Computed values

Compound & Symmetry & System & experiment & Method & Result \\
\hline
AlGaP2 & P3m1 & +1% biaxial strain in the (0001) plane & - & GGA-PBE & lattice strain perpendicular to the (0001) planes -0.408 % \\
Tl2MnGe2O6 & Fdd2, no. 43 & - & - & r2SCAN meta-GGA & maximum local spin moment 4.450 μ_B \\
ordered Mg0.2Cd0.2Zn0.6O & R3m, no. 160 & - & - & GGA-PBE & calculated band gap 0.44 eV \\
B6N5P & P-62m & - & - & DFT-LDA & calculated band gap 0.95 eV \\
PtNi5 & Cmmm, no. 65 & ε_[001] = -2%, uniaxial & - & GGA-PBE & magnetization M 0.59 μB/atom \\
ordered Ta0.5Nb0.5N & Imm2, no. 44 & - & - & PET-MAD-S 1.6 (machine-learned potential) & cell volume per atom 10.9 Å^3/atom \\
ordered In0.75Ga0.25P & P3m1, no. 156 & - & - & GGA-PBEsol & cell volume per atom 24.0 Å^3/atom \\
wurtzite CdSe & P63mc & at 4 GPa & CdSe (P63mc) at ambient pressure: electron mass 0.13 m_e (at Γ) & DFT-LDA & me* 0.05 mₑ \\